First-principles data

anatase-type TiO2 with Ce occupying 1 of the Ti sites in 8 formula units, stress-free, space group Cmm2, the ideal anatase cell's axes a ≤ b by r²SCAN+rVV10 (remark: this method missed its lab check; functionals give different space groups; the cell is polar, so this may be a frozen ferroelectric's response) => polar soft-mode frequency ωSM along a 36 1/cm, polar soft-mode frequency ωSM along b 33 1/cm, soft phonon frequency for polarization along c 234 1/cm, a-axis soft-mode contribution normalized to the a-axis ionic dielectric constant 0.75, proportion of the ionic dielectric response along b arising from the soft phonon 0.19, soft-mode share of the c-axis lattice permittivity 0.12
CH2CH(CH)O* dissociation to CH2CH(C)O* + H* at the (111) surface of molybdenum by r²SCAN+rVV10//rev-vdW-DF2 (remark: not checked against measurements) => energy of reaction with all species adsorbed separately -0.79 eV